monoclinic CrF5 (space group C2/m) by rev-vdW-DF2 => mass density 3.207 g/cm^3, mean nearest-neighbour (NN) spacing 1.762 angstrom, cell parameter a 9.115 angstrom, unit-cell edge length b 13.57 angstrom, lattice constant c 4.943 angstrom, β angle of the conventional unit cell 95.17 degrees
orthorhombic Sn4C3O (space group Cmmm) by SevenNet-0 (machine-learned potential) (remark: doubtful: it relaxed to a cell whose proportions differ from the given one's by over 8%) => lowest zone-center optical phonon frequency (negative if imaginary) -308.2 cm-1